First-principles data

magnesium chromium manganese fluoride Mg2CrMnF10 in No. 14 | PBE+U | highest spin magnetic moment among all atomic sites: 3.830 Bohr magnetons
intermetallic ScTaV4 in No. 216 | DFT-PBEsol | near-Fermi-level density of states (DOS, window half-width ≈ 0.2 eV): 2.286 states/eV per atom
potassium phosphide K3P in No. 194, shear strain of +5.4% between the [1-100] and [0001] directions | DFT-PBE (remark: doubtful: the gap is so narrow that the bands may be inverted) | m_e*: 0.11 m₀
RbC8 in P6/mmm, +2% uniaxial strain along [0001] | DFT (LDA) (remark: doubtful) | c: 5.619 Å
CdZnPBr in Cm | DFT (LDA) | near-Fermi-level density of states (DOS, window half-width ≈ 0.4 eV): 0.087 states/eV per atom
intermetallic Ni3Ag3Sn2 in No. 6 | PET-OMat-S (machine-learned potential) | shear modulus (VRH average): 27.91 GPa | Young's modulus (Voigt–Reuss–Hill average): 77.12 GPa | Poisson's ratio (Hill): 0.382 | polycrystalline longitudinal elastic wave velocity v_l: 3.910 km/s | polycrystalline transverse sound velocity: 1.710 km/s | Debye temperature from elastic wave velocities: 228.0 K
ordered Hf0.75Zr0.25O2 in No. 115, biaxially strained by -0.8% in the (100) plane | DFT-PBEsol | E_strain: 1.440 meV atom⁻¹ | direction-averaged in-plane stress σ_ip (positive for tension): -2.526 GPa
MgSnO2I2 in Pmm2 | DFT (LDA) | near-Fermi-level density of states (DOS, window half-width ≈ 0.2 eV): 0.211 states/eV per atom
hexagonal close-packed Pd | DFT-PBE (remark: without LO-TO splitting) | highest Γ-point phonon frequency: 205 1/cm
cobalt silicide CoSi in No. 225 | DFT-PBE | volume per atom: 12.8 A^3/atom
K3IBr2 in P-3m1 | DFT-PBE | volume per atom: 40.4 A^3/atom
ordered Hf0.25Zr0.25Ti0.5N in No. 12 | SevenNet-l3i5 (machine-learned potential) | enthalpy of formation: -1.73 eV per atom
barium strontium tin oxide BaSr2Sn3O9 in No. 123 | DFT-PBEsol | unit-cell parameter a: 4.084 Å | c: 12.25 Å | density: 6.604 g/cm3 | average nearest-neighbor distance ⟨d_NN⟩: 2.205 Å | shortest Sn–neighbor distance in the first coordination shell: 2.027 Å | largest Sn–ligand distance in the first coordination shell: 2.069 Å
LaAu3GeAl in No. 10 | DFT-PBE | calculated bandgap: 0.00 eV
GaHgSeTe in No. 187 | PBE+D3(BJ) | near-Fermi-level density of states (DOS, window half-width ≈ 0.2 eV): 0.289 states/eV per atom
sodium manganese tin telluride Na2MnSnTe4 in No. 8 | DFT-PBE | shortest Te–neighbor distance in the first coordination shell: 2.790 Å | largest Te–ligand distance in the first coordination shell: 3.390 Å
ordered InTe0.5Se0.5, two-dimensional crystal, isotropic in-plane strain of +1% | DFT-PBE | average nearest-neighbor distance ⟨d_NN⟩: 2.788 Å | out-of-plane distance between the outermost atoms: 5.434 Å | shortest Te–neighbor distance in the first coordination shell: 2.859 Å | largest Te–ligand distance in the first coordination shell: 2.859 Å
Ni2TiO5 in C2/c | PBE+U | net magnetization: 0.25 Bohr magnetons per atom
PbNi3Hf4O12 in Pm | PBE+U | unit-cell parameter a: 5.445 Å | lattice parameter b: 7.940 Å | c: 5.616 Å | angle β between the conventional lattice vectors a and c: 90.40 °
rock-salt PbTe in Fm-3m, +1.6% biaxial strain in the (111) plane | DFT (LDA) | E_strain: 3.280 meV atom⁻¹ | direction-averaged in-plane stress σ_ip (positive for tension): 1.008 GPa
PdAs2O6 in P-31m, on the lattice of NiAs2O6 | PET-OMat-S (machine-learned potential) | shear modulus (VRH average): 78.88 GPa | Young's modulus (Voigt–Reuss–Hill average): 209.9 GPa | single-crystal elastic constant C11: 390.0 GPa | single-crystal elastic constant C12: 192.2 GPa | single-crystal elastic constant C13: 134.4 GPa | single-crystal elastic constant C33: 238.5 GPa
zinc-blende BeSe in F-43m | DFT-PBE | static relative permittivity: 7.8
Pb2SbNbO6 in No. 38 | DFT-PBEsol | enthalpy of formation: -1.71 eV per atom
AlGa2B3N6 in No. 146, under 3 GPa pressure | r2SCAN+rVV10 | m_e*: 0.44 m₀
tin lead silicide Sn3Pb3Si2 in No. 156, under uniaxial strain of +2% in the [1-100] direction | PW91 (remark: doubtful: it includes the strain energy of another functional's geometry) | E_strain: 2.755 meV atom⁻¹
ordered Sn0.5Ge0.5S0.5Se0.5, two-dimensional crystal, uniaxial Δa/a_0 = +2% at fixed transverse dimensions, with a the shortest lattice vector | DFT-PBEsol | calculated min. direct gap: 1.073 eV
niobium tungsten molybdenum sulfide NbWMo2S8 in No. 8, +2.4% [010] uniaxial strain, lateral dimensions fixed | GFN1-xTB (tight binding) (remark: doubtful: the average over energy may be far from the value at the Fermi level itself, and can even change the other way) | near-Fermi-level density of states (DOS, window half-width ≈ 0.4 eV): 0.364 states/eV per atom
ordered PtGe0.5Si0.5 in No. 26 | DFT-PBE | near-Fermi-level density of states (DOS, window half-width ≈ 0.2 eV): 0.227 states/eV per atom
cadmium zinc telluride CdZn5Te6 in No. 21 | HSE06@PBE | calculated min. direct gap: 1.387 eV
SrAgSF in P4/nmm, -2.4% uniaxial strain along [001] | DFT-PBEsol (remark: doubtful) | static relative permittivity: 17.8
Mg2SnSe3 in P-3m1 | DFT-PBE | bulk modulus: 56 GPa
zinc bismuth telluride ZnBi2Te4, two-dimensional crystal, isotropic in-plane strain of +2.4% | DFT-PBE | ionisation energy: 5.26 eV